Computed values

[r2SCAN molecular dynamics] clean β-Si3N4 (0001) surface after reconstruction, one impact of a neutral 50 eV Ar atom, incident along the normal, aimed at a point 0.1 Å from the middle of the widest gap between the top atoms, on a line that passes 0.24 Å from N 1.7 Å below the top and 1.54 Å from Si 1.9 Å below the top, slab at 0 K (remark: the slab is thin for this impact; one trajectory, not a mean): kinetic energy of all atoms neither sputtered nor reflected at the end of the run (299 fs) = 3.36 eV, potential-energy increase ΔE_p in the final frame, at 299 fs = 16.01 eV, total energy absorbed by the damping that represents the bulk at the final time of 299 fs = 26.23 eV
[r2SCAN molecular dynamics] bare monoclinic ZrO2(-111), one impact of a neutral 25 eV Ar atom, incident along the normal, on a line that passes 0.79 Å from O 1.2 Å below the top and 1.61 Å from Zr 1.2 Å below the top, slab at 0 K (remark: one trajectory, not a mean): kinetic energy of all atoms neither sputtered nor reflected at the end of the run (291 fs) = 7.57 eV, potential-energy increase ΔE_p in the final frame, at 291 fs = 9.14 eV, total energy absorbed by the damping that represents the bulk at the final time of 291 fs = 6.08 eV
[r2SCAN molecular dynamics] bare MgO(100), one impact of a neutral 15 eV Ar atom, incident along the normal, on a line that passes 1.09 Å from O at the top and 1.11 Å from Mg at the top, slab at 0 K (remark: the total energy wasn't well conserved; one trajectory, not a mean): kinetic energy of all atoms neither sputtered nor reflected at the end of the run (238 fs) = 4.62 eV, potential-energy increase ΔE_p in the final frame, at 238 fs = 4.28 eV, total energy absorbed by the damping that represents the bulk at the final time of 238 fs = 2.59 eV